Calculated properties

the reaction Al(C2H5)2(hfac)* → Al(C2H5)2* + hfac* on Al/Cu-terminated θ-CuAl2(101) (hfac: hexafluoroacetylacetonate) was studied in harmonic transition-state theory on r2SCAN+rVV10//rev-vdW-DF2 (remark: the same calculation in rev-vdW-DF2 missed its lab check on barriers; the surface itself rearranges; the path may rise further; only an estimate, as no saddle converged), where its log10 of the backward rate constant in s⁻¹ (300 °C, per site at unit coverages) equals 8.3.
oxygen vacancy in amorphous Ga–Sn–Zn–O (Ga:Sn:Zn = 1:2:4) (mean over 3 sites with 1 Ga + 1 Sn + 2 Zn around the O site, Fermi level at the conduction band minimum, against ½O2) was studied in HSE06 hybrid DFT (remark: a learned potential made the glass; not checked against measurements; some of its traps are shallow in r2SCAN, and may ionise in a larger cell), where its formation energy (charge 0) equals 3.58 eV.
An H atom (neighbours In at 1.79 Å (which has 5 O), In at 2.31 Å (5 O); nearest O at 2.31 and 2.58 Å) at an O vacancy holding two H (charge 0; as two H on metals; the missing O was bonded to 4 In; nearest metals In at 1.9 Å, In at 2.1 Å, In at 2.4 Å, In at 2.6 Å and In at 3.4 Å) in amorphous In-Zn oxide (In:Zn = 2:1) was studied in r2SCAN meta-GGA (remark: such values missed their lab check, which had only other elements; a learned potential made the glass), where its quadrupole coupling C_Q of ²H equals 0.044 MHz and its field-gradient asymmetry η equals 0.30.
Substitutional Re on the Al site (ReAl) in alpha-aluminum oxide (total spin moment of 1 μB in the +3 charge state and 2 μB in the +2 charge state) was studied in HISS (remark: such values missed their lab check), where its vertical emission energy if radiative (electron capture at charge +3) equals 6.71 eV, its vertical photoionization energy (electron release from charge +2) equals 9.21 eV, its vertical emission energy if radiative (hole capture at charge +2) equals 0.24 eV and its vertical photoionization energy (hole release from charge +3) equals 2.73 eV.
Within ωB97M-V//ωB97X-D3(BJ), the product complex for the gas-phase abstraction reaction Nb(CH3O)5 + NH2 → Nb(CH3O)4(HCHO) + NH3 (total electron spin 1/2) (remark: not checked against measurements) is found to have an enthalpy at 298 K relative to the separated reactants of -123.7 kJ/mol.
Within B3LYP-D4/C-PCM, the first transition state in the aqueous cleavage of the Si-O bond of SiH(SiH3)2-OH (a cluster model of silicon) by water (3 further explicit waters, in pure water, associative path; at this point: Si-O forms and 2 H transfers) is found to have a Si-O distance (bond to the leaving group) of 1.735 Å, a magnitude of the imaginary frequency of 682 cm-1, a Si-O distance (forming bond) of 1.849 Å and an angle between the forming bond and the bond to the leaving group of 85 degrees.
Within r2SCAN meta-GGA, an O atom (bonded to 2 In and 2 Ga; 3.12 Å from the defect) at an O vacancy holding two H (charge +2; as one H on metal and a hydroxyl; the missing O was bonded to 2 In and 1 Ga; nearest metals Ga at 1.9 Å, In at 2.7 Å, Ga at 3.0 Å, Ga at 3.2 Å and In at 3.4 Å) in amorphous In-Ga oxide (In:Ga = 1:2) (remark: such values missed their lab check; a learned potential made the glass) is found to have a quadrupole coupling C_Q of ¹⁷O of 3.14 MHz and a field-gradient asymmetry η of 0.36.
A N–F defect pair (NO–FO) in HZO (No. 7) (polar orthorhombic phase, Hf and Zr in alternate (001) planes, charge -1, spin 1/2, on the O site with 1 Hf and 2 Zr at a mean 2.11 Å and the O site with 2 Hf and 2 Zr at a mean 2.19 Å, about C1 symmetry, nucleus: Zr with 7 O at 2.08 to 2.21 Å, 3.31 Å from the atom with the most spin) was studied in PBEsol on HSE06 geometries (remark: hardly checked against measurements for such a metal; much of the isotropic part may be the PAW potential's error; the isotropic part is numerically unsure by about 3 MHz; the orbital term is left out, and may be large; the isotropic part lacks core polarization), where its isotropic ⁹¹Zr hyperfine coupling a equals 19.7 MHz.